The reaction O-H* + Hf(OiPr)4 → O-Hf(OiPr)3* + iPrOH (Hf(OiPr)4 = tetraisopropoxohafnium) at a full inhibitor layer of acetic acid (bound by AcOH + OH* → C2H3O2* + H2O; 3.4 per nm²), less one molecule per cell, on a-SiO₂ (4.1 OH/nm²) (1.45 nm² cell, gas at 10 Pa) was studied in transition-state theory on optB88-vdW//r2SCAN+rVV10 (remark: not checked against measurements; an unconfirmed saddle; one patch of a glass that a learned potential made; the slab has a lower form; with estimated vibrations), where its Ea(from adsorbed state, 250 °C) in the Arrhenius rate law equals 0.58 eV, its common logarithm of the forward reaction rate coefficient (per second, from the adsorbed state) at 250 °C equals 7.5, its log10 of the reverse rate constant in s⁻¹ at 250 °C equals 6.5 and its lg of the reactive collision probability at the surface at 250 °C equals 0.0.